DFT results

In3Ga4Ge2 (P-62m), (10-10) surface, 6.3 Å film by SG4 → workfunction 3.98 eV